Calculated properties

Co_Si in epsilon-FeSi-type NiSi (1 in every 16 substituted) was studied in DFT (r2SCAN), where its density of states N(E) averaged over approximately E_F ± 0.4 eV equals 0.329 states/eV per atom. V_Mo^0 (site 3 of 4) in Zr4Mo4CN7 (space group Pm) (calculated in a cell of 32 atoms) was studied in r²SCAN+SOC, where its density of states N(E) averaged over approximately E_F ± 0.4 eV equals 0.356 states/eV per atom. La_Ta in TaSi2 (space group P3212) (1 in every 9 substituted) was studied in rev-vdW-DF2, where its density of states N(E) averaged over approximately E_F ± 0.4 eV equals 0.291 states/eV per atom. Pd2CuAl4 (space group P4/mmm) was studied in HISS, where its density of states N(E) averaged over approximately E_F ± 0.4 eV equals 0.247 states/eV per atom. Within r²SCAN+D3(BJ)-ATM+SOC, Li_Al in PdAl2 (space group Fm-3m) (1 in every 32 substituted) (remark: doubtful) is found to have a density of states N(E) averaged over approximately E_F ± 0.4 eV of 0.342 states/eV per atom. Within WC, W substituting for Fe in D019 Fe3Sn (space group P63/mmc) (1 in 18) is found to have a density of states N(E) averaged over approximately E_F ± 0.4 eV of 0.746 states/eV per atom, a spin polarization near E_F of -16.78 %, a total spin moment m_s of the cell of 38.77 Bohr magnetons and a maximum site-projected spin moment of 2.370 Bohr magnetons. Within DFT (LDA), V_Ti^0 (15-fold site) in Ti4N (space group Cmmm) (calculated in a cell of 30 atoms) is found to have a density of states N(E) averaged over approximately E_F ± 0.4 eV of 1.090 states/eV per atom. A neutral Mo vacancy (site 2 of 2) in Ta4WMo3 (space group Pmmm) (32-atom cell) was studied in DFT (r2SCAN), where its density of states N(E) averaged over approximately E_F ± 0.4 eV equals 0.808 states/eV per atom. V_Au^0 (site 2 of 5) in ordered Ba0.5Ca0.5Au5 (space group Pmmm) (calculated in a cell of 24 atoms) was studied in DFT-PBEsol, where its density of states N(E) averaged over approximately E_F ± 0.4 eV equals 0.356 states/eV per atom. A neutral La interstitial in LaPd7 (space group Fm-3m) (32-atom cell) was studied in optB88-vdW, where its density of states N(E) averaged over approximately E_F ± 0.4 eV equals 0.643 states/eV per atom. Within BEEF-vdW, In_Si in ordered Sn0.5Ge0.25Si0.25 (space group P-6m2) (1 in every 8 substituted) is found to have a density of states N(E) averaged over approximately E_F ± 0.4 eV of 0.123 states/eV per atom. Within LAK, AgInSe2 (space group R-3m) is found to have a density of states N(E) averaged over approximately E_F ± 0.4 eV of 0.211 states/eV per atom.